Simulation summary

Task: estimate the transition-state theory on HSE06-D3(BJ)//r2SCAN+rVV10 with a CCSD(T) cluster correction result for the reaction N-H* + GeH4 → N-GeH3* + H2 (first ligand exchange) on β-Si3N4(0001) with 6.0 NH2 and 6.0 NH per nm² (1.50 nm² cell) (remark: r2SCAN+rVV10 missed its lab check on barriers).
Answer: base-10 logarithm of the forward reaction rate constant (s⁻¹) from the adsorbed complex at 300 °C -5.9 and base-10 logarithm of the forward reaction rate constant (s⁻¹) from the adsorbed complex at 400 °C -3.4

Q: What does transition-state theory on HSE06-D3(BJ)//r2SCAN+rVV10 with a ωB97M-V cluster correction give for the etch step (*O)SiF3 + Cl(g) → *O• + SiClF3(g) (Cl• breaking the last Si-O back bond, from the Si side; once the site has reacted with 2 HF) on a-SiO$_2$ with an areal fluorine density of 4.1×10¹⁴ cm⁻² (at a site where one Si atom starts bonded to F at 1.56, F at 1.57, F at 1.57, O at 1.60 Å, 1.45 nm² cell) (remark: r2SCAN+rVV10 missed its lab check on barriers; one patch of a glass that a learned potential made; one site of one small amorphous model; semilocal DFT tends to lower or remove radicals' barriers; the products lie above the transition state; the surface is metastable, as it has a lower form)?
A: The log10 of the surface reaction rate constant in s⁻¹ at 25 °C, from the adsorbed state is -14.9 and the log10 of the surface reaction rate constant in s⁻¹ at 250 °C, from the adsorbed state is -3.3.